Computed values

Ge2Bi2S5 [P-3m1], biaxially strained by +2.4% in the (0001) plane by r²SCAN+rVV10 → median photon energy of the optical transitions 2.904 eV, E_strain 8.786 meV per atom, direction-averaged in-plane stress σip (positive for tension) 2.545 GPa
Pt2Co3 [P-3m1], ε_biax = +1.5% in the (0001) plane, all other strains zero by PBEsol → calculated E_gap 0.0 eV
CoCu3 [Cmcm], spins parallel by HSE06 (remark: doubtful) → magnetic moment 0.5 μ_B/atom
Mo3Cr4 [C2/m] by r2SCAN → V/N 13 Å³/atom
AlB5N5As [P-6m2] by r²SCAN+D3(BJ) → electron effective mass m* 0.09 m_e
Pb2CaTe3 [Immm] by MACE-MPA-0 (machine-learned potential) → lowest zone-centre optic mode frequency (negative when imaginary) 38.95 cm⁻¹
PdIrSi [P4/nmm] by SevenNet-l3i5 (machine-learned potential) → lowest zone-centre optic mode frequency (negative when imaginary) 16.85 cm⁻¹
Ni5RuWNb [Pmm2], biaxially strained by -2% in the (001) plane by r2SCAN → d_max from Ni to its first coordination shell 2.663 Å, strain perpendicular to the (001) plane 2.446 %
In3GaP3Bi [Cm] by PET-OMAD-S (machine-learned potential) → B0 55 GPa
Ti2TaHfO8 [C2/m], biaxially strained by +4.5% in the (001) plane by PBEsol → magnetic moment 0.1 μ_B/atom
Sn4CuAuPd2 [P-3m1] by SG4 → density of states N(E) averaged over approximately EF ± 0.2 eV 0.349 states/eV per atom
LaCo2 [Fd-3m], no spin by OFR2 (remark: doubtful: it includes the strain energy of another functional's geometry) → total energy with respect to the ferromagnetically initialised solution 19.37 meV per Co atom